Calculated properties

| crystal | system | method | remark | result |
|---|---|---|---|---|
| a-In–Ga–Zn–O with cation ratio In:Ga:Zn = 1:4:1 | O atom (bonded to 1 In and 2 Ga at 1.82 to 2.11 Å), pristine, quenched model 5 | HSE06 on r²SCAN geometries | such values missed their lab check; a learned potential made the glass | NQCC C_Q for ¹⁷O 5.02 MHz |
| amorphous In-Zn-O with In:Zn = 2:1 | O atom (bonded to 4 In; 2.76 Å from the defect) (the higher in coupling of 2 such) at an O vacancy (charge +2; the missing O was bonded to 4 In; nearest metals In at 2.3 Å, In at 2.4 Å, In at 2.5 Å, In at 2.8 Å and Zn at 3.4 Å) | DFT-r2SCAN | such values missed their lab check; a learned potential made the glass | NQCC C_Q for ¹⁷O -1.62 MHz; asymmetry parameter of the nuclear quadrupole interaction 0.55 |
| a-In–Ga–Zn–O with cation ratio In:Ga:Zn = 2:3:1 | O atom (bonded to 2 In, 1 Ga and 1 Zn; 3.77 Å from the defect) at interstitial H (charge -1; as H on metal; nearest metals Ga at 1.7 Å, In at 2.2 Å, Ga at 2.8 Å, Zn at 2.9 Å and In at 3.0 Å) | LAK on r²SCAN geometries | such values missed their lab check; a learned potential made the glass; usually not the lowest form at this charge; includes a lasting rearrangement of the glass | NQCC C_Q for ¹⁷O -2.33 MHz |
| amorphous In-Ga-Zn oxide (In:Ga:Zn = 3:2:1) | O atom (bonded to 2 In and 1 Zn; 2.82 Å from the defect) at an O vacancy (charge 0; the missing O was bonded to 1 In, 1 Ga and 1 Zn; nearest metals Zn at 1.5 Å, Ga at 1.7 Å, In at 2.5 Å, In at 3.1 Å and Ga at 3.4 Å) | LAK on r²SCAN geometries | such values missed their lab check; a learned potential made the glass | NQCC C_Q for ¹⁷O 3.79 MHz |
| a-In–Ga–Zn–O with cation ratio In:Ga:Zn = 2:1:3 | O atom (bonded to 1 In and 2 Zn; to 1 In and 3 Zn without the defect; 3.12 Å from the defect) at an O vacancy holding one H (charge -1; as H on metal; the missing O was bonded to 2 In and 2 Zn; nearest metals In at 1.4 Å, In at 2.3 Å, Zn at 2.4 Å, Zn at 3.1 Å and Zn at 3.1 Å) | HSE06 on r²SCAN geometries | such values missed their lab check; a learned potential made the glass; it may ionize in a larger cell; metals trap two of the electrons, and in HSE06 such forms are almost never as stable as charge +1 | NQCC C_Q for ¹⁷O 5.01 MHz |
| amorphous Ga-Zn oxide (Ga:Zn = 5:1) | O atom (bonded to 2 Ga and 1 Zn; 3.89 Å from the defect) at interstitial H (charge -1; as H on metal; nearest metals Ga at 1.6 Å, Ga at 2.1 Å, Ga at 2.5 Å, Ga at 3.0 Å and Ga at 3.7 Å) | LAK on r²SCAN geometries | such values missed their lab check; a learned potential made the glass; usually not the lowest form at this charge; includes a lasting rearrangement of the glass | NQCC C_Q for ¹⁷O 4.60 MHz |
| amorphous Ga-Zn oxide (Ga:Zn = 1:1) | O atom (bonded to 2 Ga and 1 Zn at 1.83 to 1.99 Å), defect-free, quenched sample 6 | DFT-r2SCAN | such values missed their lab check; a learned potential made the glass | NQCC C_Q for ¹⁷O 5.91 MHz; asymmetry parameter of the nuclear quadrupole interaction 0.30 |
| amorphous In-Ga oxide (In:Ga = 1:2) | O atom (bonded to 1 In and 2 Ga; 3.08 Å from the defect) at an O vacancy (charge 0; the missing O was bonded to 3 Ga; nearest metals Ga at 1.4 Å, Ga at 1.6 Å, Ga at 2.3 Å, In at 3.2 Å and In at 3.7 Å) | HSE06 on r²SCAN geometries | such values missed their lab check; a learned potential made the glass; includes a lasting rearrangement of the glass | NQCC C_Q for ¹⁷O 4.27 MHz |
| amorphous In-Ga-O with In:Ga = 1:5 | O atom (bonded to 1 In and 2 Ga; 2.98 Å from the defect) at an O vacancy holding one H (charge +1; as H on metal; the missing O was bonded to 1 In and 2 Ga; nearest metals Ga at 1.6 Å, In at 2.3 Å, Ga at 2.7 Å, Ga at 2.9 Å and Ga at 3.2 Å) | LAK on r²SCAN geometries | such values missed their lab check; a learned potential made the glass; includes a lasting rearrangement of the glass | NQCC C_Q for ¹⁷O 6.10 MHz |
| amorphous Ga-Zn-O with Ga:Zn = 1:5 | O atom (bonded to 4 Zn; 3.41 Å from the defect) at an O vacancy (charge 0; the missing O was bonded to 4 Zn; nearest metals Zn at 1.5 Å, Zn at 1.7 Å, Zn at 2.4 Å, Zn at 2.9 Å and Zn at 3.0 Å) | DFT-r2SCAN | such values missed their lab check; a learned potential made the glass; includes a lasting rearrangement of the glass | NQCC C_Q for ¹⁷O 2.28 MHz; asymmetry parameter of the nuclear quadrupole interaction 0.56 |
| amorphous In-Ga oxide (In:Ga = 2:1) | O atom (bonded to 3 In and 1 Ga at 1.97 to 2.20 Å), defect-free, quenched sample 8 | HSE06 on r²SCAN geometries | such values missed their lab check; a learned potential made the glass | NQCC C_Q for ¹⁷O 2.87 MHz |
| a-In–Ga–Zn–O with cation ratio In:Ga:Zn = 1:3:6 | O atom (bonded to 2 In and 2 Zn; 2.84 Å from the defect) at interstitial H (charge -1; as H on metal; nearest metals In at 1.8 Å, Zn at 1.9 Å, Zn at 2.5 Å, Zn at 3.0 Å and Zn at 3.0 Å) | DFT-r2SCAN | such values missed their lab check; a learned potential made the glass; usually not the lowest form at this charge | NQCC C_Q for ¹⁷O -2.43 MHz; asymmetry parameter of the nuclear quadrupole interaction 0.12 |
| amorphous In-Zn-O with In:Zn = 5:1 | O atom (bonded to 3 In and 1 Zn; 3.22 Å from the defect) at an O vacancy (charge 0; the missing O was bonded to 3 In; nearest metals In at 1.6 Å, In at 1.7 Å, In at 2.0 Å and In at 3.8 Å) | DFT-r2SCAN | such values missed their lab check; a learned potential made the glass | NQCC C_Q for ¹⁷O 0.81 MHz; asymmetry parameter of the nuclear quadrupole interaction 0.89 |
| amorphous Ga-Zn-O with Ga:Zn = 1:2 | O atom (bonded to 2 Ga and 1 Zn at 1.87 to 1.98 Å), pristine, quenched model 4 | DFT-r2SCAN | such values missed their lab check; a learned potential made the glass | NQCC C_Q for ¹⁷O 3.78 MHz; asymmetry parameter of the nuclear quadrupole interaction 0.60 |
| amorphous In-Ga-Zn oxide (In:Ga:Zn = 3:1:2) | O atom (bonded to 2 In, 1 Ga and 1 Zn; 3.49 Å from the defect) at interstitial H (charge -1; as a hydroxyl; nearest metals Ga at 2.6 Å, In at 2.7 Å, In at 2.7 Å, Zn at 2.8 Å and Zn at 2.8 Å) | LAK on r²SCAN geometries | such values missed their lab check; a learned potential made the glass; metals trap two of the electrons, and in HSE06 such forms are almost never as stable as charge +1; includes a lasting rearrangement of the glass | NQCC C_Q for ¹⁷O 2.73 MHz |
| amorphous Ga-Zn-O with Ga:Zn = 2:1 | O atom (of a hydroxyl; neighbours Zn at 2.02 Å (which has 4 O), Zn at 2.11 Å (5 O), Ga at 2.23 Å (4 O); H at 0.967 Å; 0.97 Å from the defect) at interstitial H (charge -1; as a hydroxyl; nearest metals Ga at 2.5 Å, Zn at 2.5 Å, Zn at 2.5 Å, Ga at 3.0 Å and Ga at 3.0 Å) | HSE06 on r²SCAN geometries | such values missed their lab check; a learned potential made the glass; metals trap two of the electrons; includes a lasting rearrangement of the glass | NQCC C_Q for ¹⁷O -6.97 MHz; asymmetry parameter of the nuclear quadrupole interaction 0.57 |